crystal; symmetry; theory; remark; enthalpy of mixing ΔH_mix from the P42/mnm end members LiO and NaO [meV per atom]
Na3LiO4; Amm2; DFT (LDA); doubtful: it includes the strain energy of another functional's geometry; 21.07